DFT results

Sr2NiFeO6 (Fm-3m) was studied in hybrid DFT (HSE06), where its theoretical band gap equals 0.00 eV.

Within hybrid DFT (HSE06), jarlite-type Na2Sr7Al6F34 is found to have a theoretical band gap of 9.53 eV.

Cs3RuF6 (C2/m, #12) was studied in DFT (r2SCAN), where its theoretical band gap equals 0.87 eV.

Within r²SCAN+rVV10, KHCO3 (P21/c) is found to have a theoretical band gap of 5.86 eV.

Within hybrid DFT (HSE06), NbVO4 (P21/c, #14) is found to have a theoretical band gap of 2.50 eV.

Within hybrid DFT (HSE06), RhCu (P4/nmm, #129) is found to have a theoretical band gap of 0.00 eV.

Within hybrid DFT (HSE06), BaPb4Cl10 (R-3m, #166) is found to have a theoretical band gap of 4.60 eV.

PuScSn6 (P4/mmm, #123) was studied in DFT (r2SCAN), where its theoretical band gap equals 0.00 eV.